Computed values

With DFT (PBE), we obtain for Ba3HfTi2O9 [P4mm, no. 99] (-2% axial strain in the [001] direction) a mean transverse strain ε_trans of 0.510 %.